Simulation summary

AuLu3N [Pm-3m] | DFT-r2SCAN | largest atomic moment 0.09 μB | magnetisation 0.10 T | size of the spin polarisation at Fermi level 70 % | lead of parallel spins over the best other order 7 meV per magnetic atom
GaCa4NaO6 [C2/m] | DFT-r2SCAN | calculated band gap 4.1 eV